First-principles data

bixbyite indium oxide (space group No. 206), complex formed by a Mg-on-In substitution and the In vacancy, charge 0, spin 1, on the In site with 6 O at a mean 2.18 Å and the In site with 6 O at a mean 2.19 Å, about C1 symmetry, nucleus: In with 5 O at 2.09 to 2.16 Å, 3.71 Å from the atom with the most spin / PBEsol on HSE06 geometries / indium-115 quadrupole coupling constant eQV_zz/h 243 MHz / ∫(ρ↑ − ρ↓) dV over the atom's Voronoi cell 0.003 electrons
monoclinic InGaZnO4 (IGZO) (space group No. 10), complex formed by a Li-on-Zn substitution and a N-on-O substitution, Ga and Zn ordered in rows, charge +1, spin 1/2, on the O site with 2 Ga and 2 Zn at a mean 2.03 Å, about C1 symmetry, nucleus: In with 6 O at 2.09 to 2.28 Å, 3.02 Å from the atom with the most spin / DD-PBE0 on HSE06 geometries (remark: this charge is never the stable one) / indium-115 quadrupole coupling constant eQV_zz/h 127 MHz / ∫(ρ↑ − ρ↓) dV over the atom's Voronoi cell 0.000 electrons